When the (100) surface of Pt2Sn in I4/mmm (7.8 Å film) is calculated with r2SCAN+SOC, the electronic DOS in a window of about ±0.2 eV centered on the Fermi energy is 0.557 states/eV per atom.
When the (100) face of orthorhombic Ge2Si2C in Imm2 (film thickness 5.4 Å) is calculated with PBEsol (remark: doubtful: the cells may differ in a second way, such as a distortion that only some of them made, so their differences needn't come from the stated change), the electronic DOS in a window of about ±0.2 eV centered on the Fermi energy is 0.324 states/eV per atom.
We ran HSE06 on the (101) face of tetragonal Co5Si in P4/mmm (film thickness 9.9 Å) (remark: doubtful: the cells may be in different spin or electronic states, so their differences needn't come from the stated change) and found that its electronic DOS in a window of about ±0.2 eV centered on the Fermi energy is 0.239 states/eV per atom, its spin polarization near the Fermi level is 1.05 % and its largest local magnetic moment (spin contribution) is 2.265 μ_B.
We ran r2SCAN on the (010) face of orthorhombic In5Rh6La in Cmmm (film thickness 13.6 Å) and found that its electronic DOS in a window of about ±0.2 eV centered on the Fermi energy is 0.512 states/eV per atom.
When the (110) face of monoclinic Ga4Zn2Ag5 in C2/m (film thickness 9.0 Å) is calculated with PBEsol, the electronic DOS in a window of about ±0.2 eV centered on the Fermi energy is 0.298 states/eV per atom.
When the (010) face of orthorhombic WTa11 in Cmmm (film thickness 20.8 Å) is calculated with HISS, the electronic DOS in a window of about ±0.2 eV centered on the Fermi energy is 0.915 states/eV per atom.
We ran WC on a (100)-oriented film of ZrYGe (thickness t ≈ 8 Å (ordered-cell indices), La substitution at the outermost Y sites) and found that its electronic DOS in a window of about ±0.2 eV centered on the Fermi energy is 0.991 states/eV per atom.
We ran r2SCAN on the (101) face of tetragonal Co4LaCaGe4 in P4/mmm (film thickness 3.7 Å) (remark: doubtful) and found that its electronic DOS in a window of about ±0.2 eV centered on the Fermi energy is 0.493 states/eV per atom.
We ran r2SCAN+SOC on the (110) surface of MgTiTa in P4/nmm (6.9 Å film) and found that its electronic DOS in a window of about ±0.2 eV centered on the Fermi energy is 1.163 states/eV per atom.
We ran r2SCAN+SOC on the (010) face of monoclinic Mo3ZrC2N2 in C2/m (film thickness 5.9 Å) and found that its electronic DOS in a window of about ±0.2 eV centered on the Fermi energy is 0.548 states/eV per atom.
When the (001) face of orthorhombic Ga5CrTi6 in Immm (film thickness 18.0 Å) is calculated with LDA, the electronic DOS in a window of about ±0.2 eV centered on the Fermi energy is 0.975 states/eV per atom.
When the (11-20) face of rhombohedral Hf2PSe in R3m (film thickness 7.2 Å) is calculated with PBEsol, the electronic DOS in a window of about ±0.2 eV centered on the Fermi energy is 0.675 states/eV per atom.
When the (110) surface of Ta2WCu in P4/mmm (11.5 Å film) is calculated with r2SCAN (remark: doubtful), the electronic DOS in a window of about ±0.2 eV centered on the Fermi energy is 0.757 states/eV per atom.
When the (110) surface of TiIrCoAl in P4mm (8.5 Å film) is calculated with PBEsol, the electronic DOS in a window of about ±0.2 eV centered on the Fermi energy is 0.375 states/eV per atom.
We ran PBEsol on a (001)-oriented film of IrBaAs2 (thickness: approx. 11 Å, indexing: ordered cell) and found that its electronic DOS in a window of about ±0.2 eV centered on the Fermi energy is 0.566 states/eV per atom.
When the (100) face of tetragonal ZrScS in P4/nmm (film thickness 7.2 Å) is calculated with SG4, the electronic DOS in a window of about ±0.2 eV centered on the Fermi energy is 1.229 states/eV per atom.
When the (100) face of tetragonal PtK2RbO4 in I-4m2 (film thickness 6.3 Å) is calculated with r2SCAN+D3(BJ)-ATM, the electronic DOS in a window of about ±0.2 eV centered on the Fermi energy is 1.486 states/eV per atom.
When the (100) face of tetragonal tantalum diarsenide in I4/mmm (film thickness 10.2 Å) is calculated with r2SCAN+SOC, the electronic DOS in a window of about ±0.2 eV centered on the Fermi energy is 0.637 states/eV per atom.
When the (001) surface of Nb5Se4 in I4/m (5.1 Å film) is calculated with PBEsol (remark: doubtful), the electronic DOS in a window of about ±0.2 eV centered on the Fermi energy is 0.690 states/eV per atom.
When the (100) face of orthorhombic IrSr2O3 in Immm (film thickness 3.6 Å) is calculated with HSEsol, the electronic DOS in a window of about ±0.2 eV centered on the Fermi energy is 0.445 states/eV per atom.
We ran PBEsol on a (010)-oriented film of ZnMg2Si (thickness t ≈ 8 Å (ordered-cell indices), Al substitution at the outermost Mg sites) and found that its electronic DOS in a window of about ±0.2 eV centered on the Fermi energy is 0.398 states/eV per atom.
When the (101) surface of MgTa4Rh5 in P4/mmm (11.4 Å film) is calculated with MS-PBEl, the electronic DOS in a window of about ±0.2 eV centered on the Fermi energy is 0.743 states/eV per atom.
When the (100) face of tetragonal W6Ta in I4/mmm (film thickness 7.9 Å) is calculated with PBEsol, the electronic DOS in a window of about ±0.2 eV centered on the Fermi energy is 1.041 states/eV per atom.
We ran r2SCAN on the (10-10) surface of Y3MnAl3Si2 in P-62m (11.8 Å film) (remark: not the ground state) and found that its electronic DOS in a window of about ±0.2 eV centered on the Fermi energy is 0.399 states/eV per atom, its spin polarization near the Fermi level is -47.21 % and its largest local magnetic moment (spin contribution) is 3.068 μ_B.